| crystal | symmetry | case | theory | remark | result | measured |
|---|---|---|---|---|---|---|
| Sc6InN7 | R-3m | +3% biaxial strain in the (0001) plane | GGA-PBEsol | - | lattice constant a 3.284 Å; lattice constant c 53.56 Å; ρ 4.807 g/cm³; mean NN distance 2.277 Å; minimum first-shell coordination distance d_min of N 2.253 Å; largest N–ligand distance in the first coordination shell 2.331 Å | - |
| YSc₃Ga₃N₇ | R3m, #160 | in the YSc₃In₃N₇ lattice | GGA-PBEsol | - | harmonic mean of the directional hole effective masses 0.579 m₀ | - |
| face-centered cubic titanium | - | - | GGA-PBEsol | - | density of electronic states g(E) within roughly 0.2 eV on either side of the Fermi level 1.662 states/eV per atom; average Fermi velocity 3.534 10⁵ m/s; isotropic shear modulus μ (Hill approximation) 36.85 GPa; Hill-averaged Young's modulus 99.83 GPa; elastic constant C11 138.9 GPa; elastic constant C12 102.2 GPa | Ti (P63/mmc): shear modulus = 43.8 GPa (293 K, isotropic aggregate), Young's modulus = 120 GPa (polycrystal, 99.4 wt.% purity) |
| NaLiMg₂F₆ | Amm2, #38 | -2% biaxial strain parallel to (100) | GGA-PBEsol | - | calculated band gap 7.13 eV | - |
| Ta₂W₃Mo | Cmm2, #35 | - | optB88-vdW | - | calculated band gap 0.00 eV | - |
| tantalum carbide (TaC) | P6₃/mmc, #194 | - | PET-OMat-S (machine-learned potential) | - | bulk modulus B0 241 GPa | TaC (Fm-3m): bulk modulus = 330 GPa (298 K, isothermal) |
| ZrTi₉Ge₆ | Amm2, #38 | +1.6% biaxial strain parallel to (010) | r²SCAN | - | density of electronic states g(E) within roughly 0.4 eV on either side of the Fermi level 0.698 states/eV per atom; strain energy per atom 6.534 meV/atom; mean in-plane normal stress in the tension-positive convention 3.932 GPa | - |
| HgGeN2 | P-6m2 | - | LDA | doubtful | N(EF) 0.454 states/eV per atom; average Fermi velocity 3.056 10⁵ m/s | - |
| TiWO₅ | Pmn2₁, #31 | +0.8% biaxial strain parallel to (001) | GGA-PBE | - | largest O–ligand distance in the first coordination shell 2.018 Å; strain along the (001) plane normal -0.644 % | - |
| CuIn2Se3Br | P1 | +1% uniaxial strain along [100] | GGA-PBE | - | calculated smallest valence-to-conduction band gap at the same k-point 0.570 eV | - |
| LiBiTi₂O₆ | P4/mmm, #123 | - | SevenNet-0+D3(BJ) (machine-learned potential) | - | minimum optical phonon frequency ω_min at the Γ point (imaginary modes negative) -262.5 cm-1 | - |
| AlVRe₂ | F4̄3m, #216 | - | LDA | - | calculated band gap 0.00 eV | - |
| Mg₂SSe | R3m, #160 | - | optB86b-vdW+U | - | CBM effective mass 0.23 m₀ | - |
| InGa₂AlO₆ | Cm, #8 | +3% axial strain in the [010] direction | GGA-PBE | doubtful: it includes the strain energy of another functional's geometry | strain energy per atom 1.668 meV/atom | - |
| TiSi₂GeO₈ | P1̄, #2 | - | r²SCAN | - | ρ 4.784 g/cm³; mean NN distance 1.792 Å; lattice constant a 4.355 Å; lattice parameter b 5.145 Å; lattice constant c 5.154 Å; mean distance between the titanium site and the 6 closest atoms 1.938 Å | - |
| CrHI | P6₃/mmc, #194 | - | GGA-PBEsol | - | calculated band gap 0.00 eV | - |
| β1-Cu3Al | Fm-3m | - | r²SCAN | - | density of electronic states g(E) within roughly 0.2 eV on either side of the Fermi level 0.257 states/eV per atom; average Fermi velocity 12.21 10⁵ m/s | - |
| SnSiO4 | P21/c | +1% uniaxial strain along [100] | GGA-PBEsol | - | largest Si–ligand distance in the first coordination shell 1.890 Å; mean transverse strain ε_trans -0.265 % | - |
| IrCo2Ga3 | P4/mmm | at 9 GPa | GGA-PBE | - | calculated band gap 0.00 eV | - |
| BaSrHf₂O₆ | R3m, #160 | - | rSCAN | doubtful | harmonic mean of the directional hole effective masses 1.246 m₀ | - |
| YNbCoAu | Amm2 | - | r²SCAN | - | largest Co–ligand distance in the first coordination shell 2.724 Å | - |
| hexagonal boron nitride | - | -1% axial strain in the [112̄0] direction | rev-vdW-DF2 | - | lattice constant c 6.581 Å; ρ 2.310 g/cm³; mean NN distance 1.442 Å; minimum first-shell coordination distance d_min of N 1.442 Å; largest N–ligand distance in the first coordination shell 1.450 Å; mean transverse strain ε_trans 0.085 % | unstrained BN (h-BN, P63/mmc): density = 2.28 g/cm³ (298 K); unstrained BN (hexagonal (h-BN), P63/mmc): a = 2.504, c = 6.666 Å |
| SiGe | Pmma, #51 | - | BLYP | - | minimum optical phonon frequency ω_min at the Γ point (imaginary modes negative) 108.3 cm-1 | - |
| NbFe2As12 | C2/c | - | GGA-PBE | - | cell volume per atom 18.5 Å^3/atom | - |
| Ca2Mn6P5 | I4/mmm | - | GGA-PBE | - | largest atomic spin magnetic moment 1.910 Bohr magnetons | - |
| In₃GaSe₂S₂ | P3m1, #156 | -3% biaxial strain parallel to (0001) | PBE+D3(BJ) | - | minimum optical phonon frequency ω_min at the Γ point (imaginary modes negative) 17.31 cm-1 | - |
| InBSb₂ | P3m1, #156 | - | PET-OMAD-S (machine-learned potential) | without LO-TO splitting | highest optical phonon frequency at Γ 501 cm-1 | - |
| MoSnS₄ | Cmmm, #65 | under 3 GPa pressure | GGA-PBEsol | - | density of electronic states g(E) within roughly 0.2 eV on either side of the Fermi level 0.490 states/eV per atom | - |
| Y3InGaN5 | R3m | - | SevenNet-l3i5 (machine-learned potential) | - | isotropic shear modulus μ (Hill approximation) 67.64 GPa; Hill-averaged Young's modulus 180.4 GPa; elastic constant C11 288.0 GPa; elastic constant C12 155.3 GPa; elastic constant C13 108.2 GPa; elastic constant C33 304.9 GPa | - |
| chalcopyrite magnesium germanium arsenide | - | - | r2SCAN+D3(BJ) | - | elastic constant C13 51.73 GPa; elastic constant C33 76.66 GPa; elastic constant C44 42.87 GPa; isotropic Poisson ratio (VRH) 0.297; polycrystalline longitudinal sound velocity 4.924 km s⁻¹; isotropic aggregate VS 2.646 km s⁻¹ | - |
| CdSnO2 | P4mm | - | HSE | doubtful: the step to a band edge, which was taken from another method's bands, may not hold here | calculated smallest valence-to-conduction band gap at the same k-point 1.634 eV | - |
| Li₂H₂PCl | Pm, #6 | - | PBE+D3(BJ) | - | cell volume per atom 13.4 Å^3/atom | - |